1. Ce₂FeSb₄ (space group P4̄m2, tetragonal): r2SCAN meta-GGA site magnetic moment (max.) 2.81 μB, magnetisation μ0M 0.00 T, unsigned degree of spin polarisation at EF 0.0 %, E(lowest non-FM order) − E(FM) -79 meV per magnetic atom
2. Mg₃FeO₄ (space group R3̄m, rhombohedral): r2SCAN+U (remark: the magnetic order is undecided) site magnetic moment (max.) 3.49 μB, magnetisation μ0M 0.61 T, E(lowest non-FM order) − E(FM) 0.0 meV per magnetic atom
3. PbFe₂Se₄ (space group I4/m, tetragonal): r2SCAN+rVV10 site magnetic moment (max.) 3.28 μB, magnetisation μ0M 0.00 T, E(lowest non-FM order) − E(FM) -481.4 meV per magnetic atom
4. Ag₃Ti₂F₁₄ (space group P1, triclinic): r2SCAN+U site magnetic moment (max.) 0.51 μB, magnetisation μ0M 0.03 T, E(lowest non-FM order) − E(FM) -27 meV per magnetic atom
5. VGa (space group P4/mmm): r2SCAN meta-GGA site magnetic moment (max.) 1.75 μB, magnetisation μ0M 0.00 T, unsigned degree of spin polarisation at EF 0.0 %, E(lowest non-FM order) − E(FM) -93 meV per magnetic atom
6. FeNiGa (space group P6₃/mmc, hexagonal): r2SCAN meta-GGA site magnetic moment (max.) 2.95 μB, magnetisation μ0M 0.99 T, unsigned degree of spin polarisation at EF 53 %, E(lowest non-FM order) − E(FM) 17.9 meV per magnetic atom
7. CsRuO₃ (space group Pmmn, orthorhombic): r2SCAN meta-GGA site magnetic moment (max.) 1.04 μB, magnetisation μ0M 0.00 T, E(lowest non-FM order) − E(FM) -145 meV per magnetic atom
8. MnCrF₄ (space group I4/mcm, tetragonal): r2SCAN meta-GGA site magnetic moment (max.) 4.38 μB, magnetisation μ0M 0.17 T, E(lowest non-FM order) − E(FM) -9 meV per magnetic atom
9. Mn₂Rh₄GaGe (space group P4/nmm, tetragonal): r2SCAN meta-GGA site magnetic moment (max.) 3.84 μB, magnetisation μ0M 0.98 T, unsigned degree of spin polarisation at EF 53 %, E(lowest non-FM order) − E(FM) 89 meV per magnetic atom
10. Li₁₁Sr₂Ga₆ (space group R3̄m, rhombohedral): r2SCAN meta-GGA site magnetic moment (max.) 0.11 μB, magnetisation μ0M 0.05 T, unsigned degree of spin polarisation at EF 31 %
11. Cs2AgCoF6 (space group I4/mmm): r2SCAN+U site magnetic moment (max.) 3.11 μB, magnetisation μ0M 0.00 T, E(lowest non-FM order) − E(FM) -11 meV per magnetic atom
12. CrHSeS (space group Imma, orthorhombic): DFT (PBE) site magnetic moment (max.) 2.64 μB, magnetisation μ0M 0.00 T, E(lowest non-FM order) − E(FM) -2 meV per magnetic atom
13. La₃Os₂O₁₀ (space group C2/m, monoclinic): r2SCAN meta-GGA site magnetic moment (max.) 0.53 μB, magnetisation μ0M 0.00 T, unsigned degree of spin polarisation at EF 0.0 %, E(lowest non-FM order) − E(FM) -10 meV per magnetic atom
14. orthorhombic dimanganese boride: r2SCAN meta-GGA site magnetic moment (max.) 2.55 μB, magnetisation μ0M 0.00 T, unsigned degree of spin polarisation at EF 0.0 %, E(lowest non-FM order) − E(FM) -316 meV per magnetic atom
15. Sr₂Hg₂FeO₅ (space group R3̄m, rhombohedral): r2SCAN+U site magnetic moment (max.) 3.67 μB, magnetisation μ0M 0.00 T, E(lowest non-FM order) − E(FM) -81 meV per magnetic atom
16. Li₂NiMnO₄ (space group P1, triclinic): r2SCAN+U site magnetic moment (max.) 2.68 μB, magnetisation μ0M 0.52 T, E(lowest non-FM order) − E(FM) -11.3 meV per magnetic atom
17. K₂FeIO₆ (space group R3̄m, rhombohedral): r2SCAN+U site magnetic moment (max.) 4.04 μB, E(lowest non-FM order) − E(FM) -23.6 meV per magnetic atom
18. LaCo₄Ni (space group P6̄m2, hexagonal): DFT (PBE) site magnetic moment (max.) 1.54 μB, magnetisation μ0M 0.78 T, unsigned degree of spin polarisation at EF 79 %, E(lowest non-FM order) − E(FM) 65 meV per magnetic atom
19. Co₈Pt (space group I4/mmm, tetragonal): r2SCAN meta-GGA site magnetic moment (max.) 2.01 μB, magnetisation μ0M 1.75 T, unsigned degree of spin polarisation at EF 62 %, E(lowest non-FM order) − E(FM) 235 meV per magnetic atom
20. Rb₂Mn₂CrS₄ (space group Ima2, orthorhombic): r2SCAN meta-GGA site magnetic moment (max.) 4.04 μB, magnetisation μ0M 0.00 T, E(lowest non-FM order) − E(FM) -290 meV per magnetic atom
21. HfCoSn (space group F4̄3m, cubic): r2SCAN meta-GGA site magnetic moment (max.) 1.01 μB, magnetisation μ0M 0.00 T, unsigned degree of spin polarisation at EF 0.0 %, E(lowest non-FM order) − E(FM) -14 meV per magnetic atom
22. cubic perovskite EuPdH₃: r2SCAN meta-GGA site magnetic moment (max.) 6.74 μB, magnetisation μ0M 1.49 T, unsigned degree of spin polarisation at EF 50 %, E(lowest non-FM order) − E(FM) 6 meV per magnetic atom
23. BiNiSe (space group P213): r2SCAN meta-GGA (remark: the magnetic order is undecided) site magnetic moment (max.) 0.14 μB, magnetisation μ0M 0.02 T, unsigned degree of spin polarisation at EF 32 %, E(lowest non-FM order) − E(FM) 0.0 meV per magnetic atom
24. CrH2IO6 (space group P1): r2SCAN meta-GGA site magnetic moment (max.) 2.35 μB, magnetisation μ0M 0.00 T, E(lowest non-FM order) − E(FM) -6 meV per magnetic atom
25. Sr2CrRuO6 (space group P-3m1): r2SCAN meta-GGA site magnetic moment (max.) 2.06 μB, magnetisation μ0M 0.00 T
26. Cs2CuBr4 (space group Pnma): r2SCAN meta-GGA site magnetic moment (max.) 0.51 μB, magnetisation μ0M 0.00 T, E(lowest non-FM order) − E(FM) -2 meV per magnetic atom
27. Heusler Co₂MnSi: DFT (PBE) site magnetic moment (max.) 2.89 μB, magnetisation μ0M 1.31 T, unsigned degree of spin polarisation at EF 100 %, E(lowest non-FM order) − E(FM) 135 meV per magnetic atom; vs expt.: ordered moment = 3.6 μB (L21, for Mn), saturation magnetisation = 1.256 T (L21)
28. LiFeIO₆ (space group P312, trigonal): r2SCAN meta-GGA site magnetic moment (max.) 1.64 μB
29. FeRhSb (space group F4̄3m, cubic): r2SCAN meta-GGA site magnetic moment (max.) 3.43 μB, magnetisation μ0M 0.84 T, unsigned degree of spin polarisation at EF 9 %, E(lowest non-FM order) − E(FM) 19 meV per magnetic atom
30. K₂Ti₂Sb₂O (space group I4/mmm, tetragonal): r2SCAN meta-GGA site magnetic moment (max.) 0.59 μB, magnetisation μ0M 0.00 T, unsigned degree of spin polarisation at EF 0.0 %, E(lowest non-FM order) − E(FM) -18 meV per magnetic atom
31. ZnRhF₆ (space group R3̄, rhombohedral): r2SCAN meta-GGA (remark: the magnetic order is undecided) site magnetic moment (max.) 0.58 μB, magnetisation μ0M 0.12 T, E(lowest non-FM order) − E(FM) 0.0 meV per magnetic atom
32. Rb₃Pd₄F₁₂ (space group P4/mmm, tetragonal): DFT (PBEsol) site magnetic moment (max.) 0.49 μB, magnetisation μ0M 0.00 T, unsigned degree of spin polarisation at EF 0.0 %, E(lowest non-FM order) − E(FM) -10 meV per magnetic atom